Computed values

compound, space group, system, theory, remark, result
rutile SnO2, P42/mnm, "Hg on Sn's site, net spin 1 μB at charge -1 and 0 μB at charge -2", DD-r²SCAN, "such barriers missed their lab check, and real ones can be far lower", classical capture barrier from the configuration-coordinate curves (electron capture at charge -1) 0.05 eV; Marcus capture barrier (electron capture at charge -1) 0.07 eV; Marcus capture barrier (hole capture at charge -2) 0.93 eV
"hydroxylated anatase TiO2(001), with 4.7 terminal OH per nm²", -, "surface Ti atom (bonded to 6 O; 1.5 Å below the adsorbate-free surface's top heavy atom) beside intact adsorbed SiH2Cl2, coverage 0.78 per nm²", PBEsol ΔSCF on r²SCAN+rVV10 geometries, "its lab check passed, but had no case like this; the real surface's full reconstruction is left out; partly dissociated, with a bond stretched by over 18%; less sure for a transition metal in a compound", core-level Ti 2p3/2 binding-energy shift (relative to the substrate's own line) -0.14 eV
monoclinic hafnium dioxide, P21/c, "complex of calcium at the hafnium position and tungsten at the hafnium position, charge +1, spin 1/2, about C1 symmetry, nucleus: O with 3 Hf at 2.04 to 2.19 Å, 2.8 Å from the atom with the most spin", HSE06, "this charge is never the stable one; the sign means little, as η is near 1", quadrupole coupling eQVzz/h of ¹⁷O -1.38 MHz; field-gradient asymmetry η 1
single Re atom on freestanding 1T-PtS2 monolayer with two S vacancies at nearest sites on opposite faces, -, at the minimum-energy position, r²SCAN+rVV10, a lower state that displaces an atom of the sheet isn't counted, distance from the sheet's mid-plane 0.66 Å; Bader charge of Re 1.17 e; Hirshfeld moment of Re 1.27 μB; net spin moment 3 μB; shortest Re-S distance 2.24 Å; shortest Re-Pt distance 2.50 Å
amorphous SiO2 with 4.1 OH per nm², -, "band of the Si-O stretch of OH bonded to Hf and Si (one mode per cell) at the reacting site before the step O-H* + O-HfI3* → (O)2HfI2* + HI (earlier: HfI4 binds at O-H and loses I as HI), 1.5 nm² cell", rev-vdW-DF2, "such values missed their lab check in r2SCAN+rVV10; one small patch, and a learned potential made the glass", harmonic wavenumber 844 cm-1
W(110)/m-HfO2(010)/W(110) MIM stack, -, W atom (bonded to 10 W at 2.65 to 3.15 Å and 1 Hf at 3.15 Å; 3.8 Å from the defect's centre; in the electrode's outer plane) at N on O's site (1.5 Å outside the electrode's outer plane) in a stack, PBEsol ΔSCF on r²SCAN geometries, atoms' shifts narrowly missed their lab check; one small model of the interface; atoms move off their sites, "core-level W 4f7/2 binding energy (from the Fermi level, calibrated to one measured line) 30.63 eV; core-level W 4f binding-energy shift (relative to the mean line inside the electrode without the defect) -0.46 eV; initial-state part of the W 4f shift (relative to the mean line inside the electrode without the defect) -0.31 eV; final-state (screening) part of the W 4f shift (relative to the mean line inside the electrode without the defect) -0.15 eV"
an O vacancy near the interface of ZrO2/SiO2 on Si(001), -, "2.3 Å into the amorphous SiO2 from interface 3, the second interface of SiO2 with ZrO2, at a site bonded to 2 Si", r²SCAN, one site in one model; includes a wider rearrangement of the stack; not converged with the cell's size; the same calculation in HSE06 missed its lab check, effective correlation energy U (charge +1) -1.66 eV
Ir–acac bond cleavage in Ir(acac)2 adsorbed on Ir(100) yielding surface-bound Ir(acac) and acac fragments, -, acac: acetylacetonate, rev-vdW-DF2, "the barrier may be far too high, as the path may not begin at the reactant's lowest pose", Ir-O distance in the transition state (breaking bond) 2.44 Å; magnitude of the transition state's imaginary frequency (rigid slab) 151 cm-1; net Bader charge on the adsorbate in the transition state -0.92 e; zero-point correction to the forward barrier -0.01 eV